Computed values

crystal	symmetry	case	method	result	measured
RuCo₄Ni₃	Pmm2	-	SevenNet-0 (machine-learned potential)	lowest optical phonon at the zone centre (negative if imaginary) 59.37 cm⁻¹	-
indium trifluoride (InF₃)	R-3c	+1.5% biaxial strain in the (0001) plane	PBEsol	lowest optical phonon at the zone centre (negative if imaginary) 104.1 cm⁻¹; mean electronic relative permittivity 2.318; long-wavelength refractive index (mean over directions) 1.523; birefringence (extraordinary less ordinary index) 0.012	unstrained InF3 (R-3c): refractive index 1.453 (at 589 nm)
dhcp aluminium	P6₃/mmc	+2.25% biaxial strain in the (0001) plane	LDA	lowest optical phonon at the zone centre (negative if imaginary) 86.28 cm⁻¹	-
Al₄W₂Mo₃	P-3m1	-	EAM (force field)	lowest optical phonon at the zone centre (negative if imaginary) 90.08 cm⁻¹	-
Sc3Pt2In	P4/mmm	-	PET-OMat-S (machine-learned potential)	lowest optical phonon at the zone centre (negative if imaginary) 48.93 cm⁻¹	-
TiPd₂Cu₄	C2/m	-	PET-MAD-S 1.6 (machine-learned potential)	lowest optical phonon at the zone centre (negative if imaginary) 106.3 cm⁻¹	-
Ba₂CaTaSe₆	C2/m	-	SevenNet-0 (machine-learned potential)	lowest optical phonon at the zone centre (negative if imaginary) 20.27 cm⁻¹	-
Mg₂Sc₆O	Fm-3m	-	MACE-MPA-0 (machine-learned potential)	lowest optical phonon at the zone centre (negative if imaginary) 73.74 cm⁻¹	-